When In2Al4AsSb5 in P3m1 is calculated with r²SCAN+SOC, the atomic volume is 30.1 Å3/atom.